First-principles data

RbNaCeF6 (P-31c, No. 163); HSE06; calculated minimum direct band gap 5.52 eV; calculated E_gap with SO coupling 5.37 eV; calculated smallest direct gap including spin–orbit coupling (SOC) 5.37 eV
V3Mo8 (C2/m, No. 12); r2SCAN; second-order elastic constant C11 431 GPa; second-order elastic constant C12 153 GPa; second-order elastic constant C13 175 GPa; second-order elastic constant C22 457 GPa; second-order elastic constant C23 153 GPa; second-order elastic constant C33 433 GPa
Ba13Sn8Si6P22 (I-42m, No. 121); r2SCAN+rVV10; occupation n_5p per Ba atom 6.0; occupied Ba 5p band center relative to the valence band maximum -13.39 eV; occupation n_5s per Sn atom 1.6; occupied Sn 5s band center relative to the valence band maximum -6.38 eV; occupation n_5p per Sn atom 2.4; occupation n_3p per Si atom 2.5
Y6InAs2Te3 (C2/m, No. 12); r2SCAN+rVV10; Te 5p PDOS at EF (states/eV/Te atom) 0.071
CaAgSn2 (Cmcm); r2SCAN; Im ε_inter at ħω = 3 eV 16; Im ε_inter at ħω = 5 eV 5.0
FeIr3Al4 (P4/mmm, No. 123); r2SCAN; average Bader charge of Fe -1.84 e; average Bader charge of Ir -2.31 e; average Bader charge of Al 2.19 e
Ru4H3BC12O12 (Cm, No. 8); r2SCAN+rVV10 shifted to the HSE06 gap; direct absorption edge (α = 1 μm⁻¹) 3.58 eV; calculated E_onset − Eg 0.02 eV; direct absorption edge (α = 10 μm⁻¹) 3.58 eV; direct-transition absorption coefficient α(589 nm) 0.00 per μm; ideal solar cell efficiency for a 0.5 μm thick absorber with direct absorption only 0.8 %
Ca3Pd3Al (Cmcm, No. 63); r2SCAN; aluminum electric field gradient (Vzz) 3.75 ×10²¹ V/m²; aluminum electric field gradient (EFG) asymmetry parameter 0.42; Al NQCC (absolute value) 13.3 MHz; Al NQR frequency ν_NQR (highest line) 3.86 MHz
Ac3OsBr3 (P21/m), 189Os Mössbauer spectrum; r2SCAN+rVV10; Os isomer shift relative to a ¹⁸⁹Ir source -2.66 mm/s
La3Au2Zn9 (Immm); r2SCAN; La 5d PDOS at EF (states/eV/La atom) 1.28; La 4f PDOS at EF (states/eV/La atom) 0.11; Au 5d PDOS at EF (states/eV/Au atom) 0.079; Zn 3d PDOS at EF (states/eV/Zn atom) 0.010
Sr2MgPd3Sb4 (P-4m2); r2SCAN; strontium electric field gradient (Vzz) 2.50 ×10²¹ V/m²; strontium electric field gradient (EFG) asymmetry parameter 0.16; Sr NQCC (absolute value) 18.4 MHz; Sr NQR frequency ν_NQR (highest line) 3.07 MHz; magnesium electric field gradient (Vzz) -0.27 ×10²¹ V/m²; magnesium electric field gradient (EFG) asymmetry parameter 0.00
Mg3Ag2Au2 (C2/m, No. 12); r2SCAN; Drude plasma frequency 7.82 eV; root-mean-square Fermi velocity 12.2 ×10⁵ m/s; bulk resistivity × electron mean free path 10.1 ×10⁻¹⁶ Ω m²; minimum plasma frequency 7.52 eV; Drude plasma energy (maximum over directions) 7.98 eV; ρλ product along the best axis 9.71 ×10⁻¹⁶ Ω m²
Ca4InSn3 (Pmm2, No. 25), recoil-free γ-ray resonance absorption by tin-119; r2SCAN; average isomer shift relative to CaSnO3 or SnO2 1.95 mm/s
Ni5AuAl4 (P4/mmm, No. 123); r2SCAN; formation energy from the elements -0.53 eV atom⁻¹
RaHCl (P4/nmm, No. 129); r2SCAN+rVV10; average atomic basin volume of radium from Bader analysis 30.1 Å3; average atomic basin volume of hydrogen from Bader analysis 12.4 Å3; average atomic basin volume of chlorine from Bader analysis 32.5 Å3
TiMnRh2 (P4/mmm, No. 123); r2SCAN; bulk modulus 190 GPa